First-principles data

Calculations on a free-standing (-101) film of 8 cation layers cut from monoclinic (P21/c) HfO2 (with 4 H2O taken up on each face per 35 Å² cell) with LDA on r2SCAN+rVV10 geometries (remark: not checked against measurements) yield an energy relative to the bulk monoclinic (P21/c) phase and free H2O at 0 K of -306.1 meV per cation.
Calculations on a freestanding ZrO$_{2}$ membrane with ($\bar{1}$11) faces and 5 cation layers, derived from the monoclinic P21/c polymorph (with 2 H2O taken up on each face per 44 Å² cell) with LDA on r2SCAN+rVV10 geometries (remark: not checked against measurements) yield an energy relative to the bulk monoclinic (P21/c) phase and free H2O at 0 K of 32.1 meV per cation.